DFT (PBEsol) gives orthorhombic perovskite CdTiO3 [Pnma] (+1.6% uniaxial strain along [001], other dimensions held) an onset of strong absorption (10 per μm) of 2.544 eV, a reflectance at 589 nm of 27.26 %, a refractive index at 589 nm of 3.185, an extinction coefficient at 589 nm of 0.001, a refractive index at 193 nm of 1.929 and an extinction coefficient at 193 nm of 1.284.